First-principles data

When Zr3SiC (Cmcm) is calculated with r²SCAN, the temperature coefficient of resistivity at room temperature is 0.40 % per K, the 77 K resistivity is 3.6 μΩ·cm, the ρ_wire (8 nm, 300 K, best of three axes) is 26 μΩ·cm, the electronic mean free path λ at room temperature weighted by contribution to the current is 4.9 nm, the τ_Drude (300 K) is 11 fs and the Wiedemann–Franz electronic thermal conductivity at room temperature is 23 W/(m·K). We ran PBEsol with spin–orbit coupling on Y3PdPt2In3 (P-62m) and found that its temperature coefficient of resistivity at room temperature is 0.35 % per K, its 77 K resistivity is 7.6 μΩ·cm, its ρ_wire (8 nm, 300 K, best of three axes) is 28 μΩ·cm, its electronic mean free path λ at room temperature weighted by contribution to the current is 6.0 nm, its τ_Drude (300 K) is 9.7 fs and its Wiedemann–Franz electronic thermal conductivity at room temperature is 19 W/(m·K).